## SnSi4C (P3m1), biaxially strained by -3% in the (0001) plane
HSE06 results
calculated bandgap: 0.00 eV